First-principles data

compound & case & method & remark & total hafnium spin population [electrons] & total nitrogen spin population [electrons] & total oxygen spin population [electrons] \\
\hline
m-HfO$_{2}$ & N interstitial neighboring a N interstitial ($\mathrm{N_{i}}$–$\mathrm{N_{i}}$), q = +1, S = 1/2, approximately C1 symmetry & PBEsol on HSE06 geometries & this charge is never the stable one & 0.07 & 0.59 & 0.34 \\